Calculated properties

When Au on Ga's site in alpha-Ga2O3 (R-3c) is calculated with DD-RSH-CAM, the nearest-neighbor Au-O distance (charge state +2) is 1.97 angstrom, the Au displacement from the ideal lattice site, charge state +2 is 0.16 angstrom, the nearest-neighbor Au-O distance (charge state +1) is 1.99 angstrom, the Au displacement from the ideal lattice site, charge state +1 is 0.11 angstrom, the nearest-neighbor Au-O distance (charge state 0) is 2.10 angstrom and the Au displacement from the ideal lattice site, charge state 0 is 0.01 angstrom.